Computed values

HfTaNbC3 (space group Imm2), (010) surface, 11.2 Å film
functional: DFT-PBEsol
electronic density of states near the Fermi level (within about 0.2 eV): 0.407 states/eV per atom